When Cd2AsCl (I-42d) is calculated with HISS, the bulk modulus is 35 GPa.
When Sc$_{3}$Cu$_{2}$Zn (P4/mmm) is calculated with PET-OMat-S (machine-learned potential), the elastic constant C44 is 51.66 GPa, the Poisson's ratio (Hill average) is 0.287, the longitudinal speed of sound in a polycrystal is 5.085 km/s, the transverse speed of sound in a polycrystal is 2.780 km/s and the elastic Debye temperature is 353.9 K.